DFT results

VBr$_{3}$⁻ + O dissociation channel of electron attachment to an isolated VOBr$_{3}$ molecule by B2GP-PLYP-D3(BJ)//ωB97X-D3(BJ) (remark: not checked against measurements) -> thermochemical reaction threshold ΔE(0 K) 3.62 eV
gas-phase dissociative ionization e⁻ + Si(NEt2)(OMe)2 → Si(NEt2)(OMe) + OCH3⁺ (rearranged) + 2 e⁻ by B2GP-PLYP-D3(BJ)//ωB97X-D3(BJ) (remark: not checked against measurements) -> thermochemical reaction threshold ΔE(0 K) 9.96 eV
gas-phase dissociative ionization e⁻ + HNEt2 → CH3CH2NHCH2 + CH3⁺ + 2 e⁻, parent molecule: diethylamine by ωB97M-V//ωB97X-D3(BJ) -> thermochemical reaction threshold ΔE(0 K) 13.19 eV
gas-phase ion-pair formation e⁻ + MoCp2H2 → MoCpH2⁺ (rearranged) + Cp⁻ + e⁻ by PBE0-D3(BJ)//ωB97X-D3(BJ) (remark: not checked against measurements) -> thermochemical reaction threshold ΔE(0 K) 9.77 eV
gas-phase DEA pathway of SiF$_{2}$(OH)$_{2}$ with SiF$_{2}$(OH)⁻ as the ionic fragment and OH as the neutral fragment by r2SCAN-D4//ωB97X-D3(BJ) (remark: not checked against measurements) -> thermochemical reaction threshold ΔE(0 K) 3.88 eV
gas-phase dissociative electron attachment e⁻ + Mo(O)EtCl → MoEtCl⁻ (rearranged) + O by r2SCAN-D4//ωB97X-D3(BJ) (remark: not checked against measurements; a ground state's spin is unsure) -> thermochemical reaction threshold ΔE(0 K) 5.31 eV
gas-phase ion-pair formation e⁻ + AlCl(NHtBu) → Al(NHtBu)⁺ + Cl⁻ + e⁻ by PBE0-D3(BJ)//ωB97X-D3(BJ) (remark: not checked against measurements) -> thermochemical reaction threshold ΔE(0 K) 7.58 eV
gas-phase dissociative electron attachment e⁻ + AlBr3(thf) → AlBr2(thf)⁻ + Br, thf: tetrahydrofuran by PBE0-D3(BJ)//ωB97X-D3(BJ) (remark: not checked against measurements) -> thermochemical reaction threshold ΔE(0 K) 3.01 eV
polar dissociation of an isolated InH$_{2}$(NiPr$_{2}$) molecule to InH(NiPr$_{2}$)⁺ and H⁻ by electron impact by PBE0-D3(BJ)//ωB97X-D3(BJ) (remark: not checked against measurements) -> thermochemical reaction threshold ΔE(0 K) 8.13 eV
the gas-phase ion-pair formation e⁻ + Al(vinyl)2 → Al(vinyl)⁺ + C2H3⁻ + e⁻ by ωB97M-V//ωB97X-D3(BJ) (remark: not checked against measurements) -> thermochemical reaction threshold ΔE(0 K) 9.21 eV
polar dissociation of an isolated RuH$_{2}$(PF$_{3}$)$_{3}$ molecule to RuH(PF$_{3}$)$_{3}$⁺ and H⁻ by electron impact by ωB97M-V//ωB97X-D3(BJ) (remark: not checked against measurements) -> thermochemical reaction threshold ΔE(0 K) 9.57 eV
ionizing electron–molecule collision e + P(SH) → SH + P⁺ + 2e in the gas phase by PBE0-D3(BJ)//ωB97X-D3(BJ) (remark: not checked against measurements; a ground state's spin is unsure) -> thermochemical reaction threshold ΔE(0 K) 13.38 eV
HfBr$_{2}$ + O⁻ channel of DEA to gaseous HfOBr$_{2}$ by r2SCAN-D4//ωB97X-D3(BJ) (remark: not checked against measurements) -> thermochemical reaction threshold ΔE(0 K) 6.02 eV
gas-phase dissociative electron attachment e⁻ + Ge(CH2tBu)Cl3 → Ge(CH2tBu)Cl2⁻ + Cl by ωB97M-V//ωB97X-D3(BJ) (remark: not checked against measurements) -> thermochemical reaction threshold ΔE(0 K) 1.08 eV
the gas-phase dissociative electron attachment e⁻ + Fe(CO)3(NMe3) → Fe(CO)2(NMe3)⁻ + CO by PBE0-D3(BJ)//ωB97X-D3(BJ) (remark: not checked against measurements; the double hybrid and the other functionals disagree; a ground state's spin is unsure) -> thermochemical reaction threshold ΔE(0 K) 1.40 eV
gas-phase ion-pair formation e⁻ + Mo(CO)5(CNMe) → Mo(CO)5⁺ + CNMe⁻ (as loosely held pieces) + e⁻, CNMe: methyl isocyanide by B2GP-PLYP-D3(BJ)//ωB97X-D3(BJ) (remark: not checked against measurements) -> thermochemical reaction threshold ΔE(0 K) 10.59 eV
gas-phase electron-impact dissociative ionization MoOCl(OH) + e⁻ → Cl⁺ + MoO(OH) + 2e⁻ by PBE0-D3(BJ)//ωB97X-D3(BJ) (remark: not checked against measurements) -> thermochemical reaction threshold ΔE(0 K) 17.27 eV
gas-phase dissociative electron attachment e⁻ + SnMe(CF3) → SnMe + CF3⁻ by B2GP-PLYP-D3(BJ)//ωB97X-D3(BJ) (remark: not checked against measurements) -> thermochemical reaction threshold ΔE(0 K) 0.78 eV
SiF$_{2}$(SH)⁻ + F dissociation channel of electron attachment to an isolated SiF$_{3}$(SH) molecule by CCSD(T)//ωB97X-D3(BJ) (remark: not checked against measurements) -> thermochemical reaction threshold ΔE(0 K) 4.59 eV
the gas-phase dissociative ionization e⁻ + LaI2(OH) → LaI2⁺ + OH + 2 e⁻ by r2SCAN-D4//ωB97X-D3(BJ) (remark: not checked against measurements) -> thermochemical reaction threshold ΔE(0 K) 11.31 eV
the gas-phase dissociative ionization e⁻ + n-C3F7OCH3 → C2F5 + CH3OCF2⁺ + 2 e⁻, parent molecule: heptafluoropropyl methyl ether by r2SCAN-D4//ωB97X-D3(BJ) -> thermochemical reaction threshold ΔE(0 K) 10.86 eV
the gas-phase ion-pair formation e⁻ + AlCl2(OPh) → AlCl2⁺ + OPh⁻ + e⁻ by ωB97M-V//ωB97X-D3(BJ) (remark: not checked against measurements) -> thermochemical reaction threshold ΔE(0 K) 9.68 eV
gas-phase electron-impact dissociative ionization e + TiClI → TiI⁺ + Cl + 2e by PBE0-D3(BJ)//ωB97X-D3(BJ) (remark: not checked against measurements) -> thermochemical reaction threshold ΔE(0 K) 11.79 eV
gas-phase dissociative ionization e⁻ + RuMe2 → RuMe⁺ + CH3 + 2 e⁻ by ωB97M-V//ωB97X-D3(BJ) (remark: not checked against measurements; a ground state's spin is unsure) -> thermochemical reaction threshold ΔE(0 K) 9.81 eV